DFT results

formula, case, method, remark, thermochemical threshold at 0 K [eV]
gas-phase dissociative electron attachment e⁻ + GaBr3(NHMe2) → GaBr2(NHMe2) + Br⁻, -, ωB97M-V//ωB97X-D3(BJ), not checked against measurements, 0.58
gas-phase electron-impact dissociative ionization e + GeFI → GeI⁺ + F + 2e, -, PBE0-D3(BJ)//ωB97X-D3(BJ), not checked against measurements, 12.39
the gas-phase ion-pair formation e⁻ + LaH2(OH) → LaH(OH)⁺ + H⁻ + e⁻, -, B2GP-PLYP-D3(BJ)//ωB97X-D3(BJ), not checked against measurements, 7.51
ionizing electron–B(NH2) collision yielding NH2⁺ + B + 2e in the gas phase, -, ωB97M-V//ωB97X-D3(BJ), not checked against measurements, 16.81
electron-induced heterolytic cleavage TiF2Cl → TiF2⁺ + Cl⁻ in the gas phase, -, B2GP-PLYP-D3(BJ)//ωB97X-D3(BJ), not checked against measurements, 9.14
the gas-phase ion-pair formation e⁻ + GaMe2Et → GaMe2⁺ + C2H5⁻ + e⁻, -, CCSD(T)//ωB97X-D3(BJ), not checked against measurements, 9.26
gas-phase dissociative ionization e⁻ + nacnac → CH3NC(CH3)CHC(CH3)NCH2⁺ + H + 2 e⁻, "parent molecule: the neutral radical of the N,N'-dimethyl-2,4-pentanediiminato ligand", B2GP-PLYP-D3(BJ)//ωB97X-D3(BJ), not checked against measurements; spin-contaminated, 9.40
the gas-phase dissociative ionization e⁻ + P(NH2) → P + NH2⁺ + 2 e⁻, -, ωB97M-V//ωB97X-D3(BJ), not checked against measurements; a ground state's spin is unsure, 14.33
gas-phase ion-pair formation e⁻ + HfCpH → HfH⁺ + Cp⁻ + e⁻, -, CCSD(T)//ωB97X-D3(BJ), not checked against measurements; a ground state's spin is unsure; a structure keeps a stray imaginary mode, 9.55
gas-phase ion-pair formation e⁻ + Mo(NCMe)2 → Mo(NCMe)⁻ + MeCN⁺ + e⁻, NCMe: acetonitrile, r2SCAN-D4//ωB97X-D3(BJ), not checked against measurements; an electronic state is unsure; a ground state's spin is unsure, 11.40
the gas-phase dissociative ionization e⁻ + Sr(O2CH) → Sr⁺ + O2CH + 2 e⁻, -, CCSD(T)//ωB97X-D3(BJ), not checked against measurements, 10.48
gas-phase dissociative electron attachment e⁻ + AlCl2(OSiMe3) → AlCl2⁻ + OSiMe3, -, PBE0-D3(BJ)//ωB97X-D3(BJ), not checked against measurements, 3.22